DFT results

r2SCAN run on ZnInGaSe3Te [P1] finished: lattice constant a = 5.869 Å, lattice constant b = 5.874 Å, lattice constant c = 6.904 Å